Task: estimate the DFT (PBEsol) result for LiIn$_{2}$S$_{3}$I (Cm) (remark: doubtful).
Answer: reciprocal of the direction-averaged inverse hole effective mass 0.893 mₑ